GGA-PBEsol gives the (10-10) facet of MoRe [R-3m, no. 166] (6.4 Å slab) a DOS near E_F (about ±0.2 eV) of 1.133 states/eV per atom.